Task: estimate the r2SCAN on HSE06 geometries result for the Hᵢ-Hᵢ complex in c-BN (charge +1, spin 1/2, about C3v symmetry, nucleus: H with 1 N at 0.98 Å and 1 B at 1.42 Å, part of the defect, 2.73 Å from the atom with the most spin) (remark: this charge is never the stable one).
Answer: ¹H isotropic hyperfine coupling constant -10.3 MHz, ¹H dipolar hyperfine coupling T (A∥ = a_iso + 2T) 12.0 MHz and ∫(ρ↑ − ρ↓) dV over the atom's Voronoi cell 0.017 electrons